DFT results

[r²SCAN] AgBi2O4(001) surface in P4/ncc: surface energy = 0.32 J/m2
[r2SCAN+rVV10] Ba2SiH4(110) surface in Imm2 (remark: perhaps lowered by a distortion): surface energy = 0.42 J/m2
[r²SCAN] YHf2Re6(112) surface in Cmcm: surface energy = 2.92 J/m2
[r²SCAN] Ba6Al2Te3O18(310) surface in Immm: surface energy = 0.89 J/m2
[r2SCAN+rVV10] Sc2Zr5S13(101) surface in P-1: surface energy = 0.53 J/m2
[r²SCAN] Sr15Cu(O2)16(110) surface in C2/m: surface energy = 0.72 J/m2
[r²SCAN] Sr5Pt2Zn5 in C2/m, (001) surface: surface energy = 0.62 J/m2
[r²SCAN] B17N15 in R3m, (11-23) surface: surface energy = 1.85 J/m2
[r²SCAN] MgFe2Ir4Be(105) surface in I41/amd: surface energy = 2.55 J/m2
[r²SCAN] TlPbRu2O7 in Imma, (101) surface: surface energy = 0.90 J/m2
[r²SCAN] Pt12Ge5 in I4/m, (100) surface (remark: perhaps lowered by a distortion): surface energy = 1.24 J/m2
[r2SCAN+rVV10] Pb4La2SnTe9 in C2/m, (132) surface: surface energy = 0.32 J/m2
[r2SCAN+rVV10] CuHgTeI(210) surface in Pmma: surface energy = 0.34 J/m2
[r²SCAN] TiCo6Ge6(21-30) surface in P6/mmm: surface energy = 1.74 J/m2
[r²SCAN] Ca7SnTe8F48(11-20) surface in R3m (remark: perhaps lowered by a distortion): surface energy = 0.30 J/m2
[r²SCAN] Mg11Zn4TiS16 in I4/mmm, (301) surface: surface energy = 0.65 J/m2
[r2SCAN+rVV10] CsRhPdSb2(001) surface in I-4m2: surface energy = 0.41 J/m2
[r²SCAN] Nb7Mo4ReO32(001) surface in P1 (remark: may be polar): surface energy = 0.86 J/m2
[r²SCAN] Ni5AlP(112) surface in P4/mmm, spin polarisation off: surface energy = 2.05 J/m2
[r²SCAN] Ni3GaSb(11-20) surface in P-6m2, spin polarisation off: surface energy = 1.47 J/m2
[r²SCAN] TlSnSbO6 in P312, (2-1-12) surface: surface energy = 1.14 J/m2
[r2SCAN+rVV10] Al4Sb3As in Pmn21, (230) surface: surface energy = 0.73 J/m2
[r²SCAN] Li2HgAl2S5(11-3) surface in C2 (remark: may be polar): surface energy = 0.59 J/m2
[r²SCAN] NiPt5GaAl(113) surface in P4/mmm: surface energy = 1.81 J/m2
[r²SCAN] SrSnTe2(110) surface in P4/mmm: surface energy = 0.25 J/m2
[r²SCAN] LaLuSi2Se6(0001) surface in R3: surface energy = 0.03 J/m2
[r²SCAN] FeV3N4(10-18) surface in P63/mmc: surface energy = 2.58 J/m2
[LDA] Rh3SnGe2 in P6/mmm, (20-21) surface: surface energy = 1.60 J/m2
[r²SCAN] BeGaSiN3(110) surface in Cc (remark: may be polar): surface energy = 2.28 J/m2
[r²SCAN] PtAlSi(311) surface in Cmce: surface energy = 1.40 J/m2
[r²SCAN] B20 cobalt monosilicide(201) surface, spin polarisation off: surface energy = 2.27 J/m2
[r2SCAN+rVV10] H2SiCO(310) surface in P4/m: surface energy = 0.12 J/m2